DFT results

Within r²SCAN+rVV10, a short-circuited Cr(001)/BaTiO3(001)/Cr(001) capacitor with a tetragonal P4mm film (16 cation planes thick, ending in TiO2 below and BaO above, bcc Cr strained to fit the film, abrupt single-domain model, polarized away from the top interface, planes counted from the interface that the polarization points away from) (remark: not checked against measurements) is found to have a DOS at the Fermi level in cation layer 7 of 0.0032 per eV per cation, a DOS at the Fermi level in cation layer 8 of 0.19 per eV per cation, a DOS at the Fermi level in cation layer 9 of 0.0023 per eV per cation, a DOS at the Fermi level in cation layer 10 of 0.17 per eV per cation, a DOS at the Fermi level in cation layer 11 of 0.0022 per eV per cation and a DOS at the Fermi level in cation layer 12 of 0.19 per eV per cation.
a shorted metal-ferroelectric-metal structure of Pca2_1 ZrO2(001) with Mo(110) as top and bottom electrodes (8 cation planes thick, bcc Mo strained to fit the film, abrupt single-domain model, polarization counted from cubic fluorite, with 1/2 N added for each outermost cation at its top interface, polarized toward the top interface, planes counted from the interface that the polarization points away from) was studied in r²SCAN+rVV10 (remark: not checked against measurements), where its DOS at the Fermi level in cation layer 7 equals 0.0092 per eV per cation and its DOS at the Fermi level in cation layer 8 equals 0.12 per eV per cation.
Within r²SCAN+rVV10, a wurtzite Al0.67Sc0.33N(0001) capacitor with short-circuited Mo(110) electrodes (8 cation planes thick, ordered alloy with zigzag chains of the rarer cation, bcc Mo strained to fit the film, abrupt single-domain model, with Nb in place of the metal of the electrode's first plane at its top interface, polarized away from the top interface, planes counted from the interface that the polarization points away from) (remark: not checked against measurements) is found to have a DOS at the Fermi level in cation layer 7 of 0.012 per eV per cation and a DOS at the Fermi level in cation layer 8 of 0.058 per eV per cation.
a shorted capacitor of polar (Pca21) ZrO2 (001) between Ti-ended TiN(111) electrodes (8 cation planes thick, rock-salt TiN strained to fit the film, abrupt single-domain model, polarization counted from cubic fluorite, with 1/2 O removed and 1/2 F added for each outermost cation at its top interface, polarized toward the top interface, planes counted from the interface that the polarization points away from) was studied in r²SCAN+rVV10 (remark: not checked against measurements), where its DOS at the Fermi level in cation layer 7 equals 0.077 per eV per cation and its DOS at the Fermi level in cation layer 8 equals 0.28 per eV per cation.